Computed values

optB88-vdW predicts that the point defect Pb_Sb (site 2 of 2) in RbSbS2 (P-1) (12.5% Pb) has a net spin moment of the cell of 1.001 μB and a largest spin moment on one atom of 0.151 μB.
r²SCAN predicts that the point defect Re_Si in wurtzite-stannite Cu2ZnSiS4 (1 in 4) has a net spin moment of the cell of 1 μB and a largest spin moment on one atom of 0.483 μB.
r²SCAN gives vanadium on the titanium site (site 2 of 5) in HfTi5N4O6 (Cm) (1 in 15) a net spin moment of the cell of 1 μB and a largest spin moment on one atom of 0.714 μB.
r²SCAN gives the point defect Li_Si (site 1 of 2) in SiO2 (P212121) (1 in 8) a net spin moment of the cell of 3 μB and a largest spin moment on one atom of 0.691 μB.
r2SCAN+rVV10 predicts that the neutral point defect V_Rb (4-fold site) in Rb3NiO2 (P41212) (24-atom cell) has a net spin moment of the cell of 5 μB and a largest spin moment on one atom of 1.072 μB.
r²SCAN gives Mn substituting for Cu in CuInSiTe4 (I-4) (1 in 5) (remark: doubtful: the moment doesn't fit the electron count, so bands are partly filled on this k-mesh) a net spin moment of the cell of 4.75 μB and a largest spin moment on one atom of 4.415 μB.
r²SCAN gives the neutral point defect In_P (site 4 of 7) in InGa6P7 (R3m) (42-atom cell) (remark: doubtful: the moment doesn't fit the electron count, so bands are partly filled on this k-mesh) a net spin moment of the cell of 1.556 μB and a largest spin moment on one atom of 0.178 μB.
r2SCAN+D3(BJ) gives the point defect N_O (site 3 of 8) in Ti3SeO8 (P1) (1 in 24) a net spin moment of the cell of 1 μB and a largest spin moment on one atom of 0.658 μB.
r²SCAN gives the point defect Ga_Si in wurtz-stannite Cu2FeSiS4 (1 in 4) (remark: doubtful: the moment doesn't fit the electron count, so bands are partly filled on this k-mesh) a net spin moment of the cell of 16.85 μB and a largest spin moment on one atom of 3.398 μB.
GGA-PBEsol gives the neutral point defect V_Li in Rb2NaLiTe2 (P-4m2) (24-atom cell) a net spin moment of the cell of 0.985 μB and a largest spin moment on one atom of 0.084 μB.
GGA-PBEsol gives Mn substituting for Li (12-fold site) in Li8PtO6 (R-3) (12.5% Mn) a net spin moment of the cell of 4 μB and a largest spin moment on one atom of 3.110 μB.
GGA-PBEsol predicts that the point defect H_O in Mg2GeO4 (Fd-3m) (1 in 32) has a net spin moment of the cell of 1 μB and a largest spin moment on one atom of 0.155 μB.
revPBE0 predicts that the point defect Cu_Ni in MgNiO2 (Pmmm) (1 in 8) has a net spin moment of the cell of 1 μB and a largest spin moment on one atom of 1.701 μB.
DFT-LDA predicts that Sc substituting for Cd in chalcopyrite CdSnP2 (I-42d) (1 in 8) (remark: doubtful) has a net spin moment of the cell of 0.315 μB and a largest spin moment on one atom of 0.092 μB.
HSE predicts that the neutral point defect Rh_Co in Ti4RhCo (P4/mmm) (24-atom cell) (remark: doubtful) has a net spin moment of the cell of 1.783 μB and a largest spin moment on one atom of 1.583 μB.
r²SCAN gives the neutral point defect V_In (site 2 of 3) in ScIn6AlN8 (C2/m) (32-atom cell) a net spin moment of the cell of 3 μB and a largest spin moment on one atom of 0.436 μB.
HSE gives Ni substituting for Cu in Sr2CuCrO3S (P4/nmm) (25% Ni) a net spin moment of the cell of 13 μB and a largest spin moment on one atom of 2.487 μB.
GGA-PBEsol gives a neutral Ga-on-La antisite in La3MnGaSe7 (P63) (24-atom cell) (remark: not the ground state; doubtful: the moment doesn't fit the electron count, so bands are partly filled on this k-mesh) a net spin moment of the cell of 7.5 μB and a largest spin moment on one atom of 3.587 μB.
r²SCAN gives the point defect Si_Te in cubic CdTe (12.5% Si) (remark: doubtful: the moment doesn't fit the electron count, so bands are partly filled on this k-mesh) a net spin moment of the cell of 1.184 μB and a largest spin moment on one atom of 0.217 μB.
r²SCAN predicts that Cl substituting for O in Ra2FeTaO6 (Fm-3m) (1 in 24) (remark: not the ground state) has a net spin moment of the cell of 19 μB.
DFT-LDA predicts that the point defect Ir_Ti in lithium niobate-type MgTiO3 (25% Ir) has a net spin moment of the cell of 1 μB and a largest spin moment on one atom of 0.559 μB.
vdW-DF-cx predicts that the point defect Zn_Bi in BiFeO3 (R-3) (1 in 8) has a net spin moment of the cell of 1 μB and a largest spin moment on one atom of 3.823 μB.
r²SCAN gives Fe substituting for Ga (site 2 of 3) in Ga3AlBAs5 (Cm) (1 in 15) a net spin moment of the cell of 5 μB and a largest spin moment on one atom of 3.548 μB.
r2SCAN+rVV10 gives the point defect Se_Al in MgAl2O4 (I41/amd) (1 in 8) a net spin moment of the cell of 1 μB and a largest spin moment on one atom of 0.428 μB.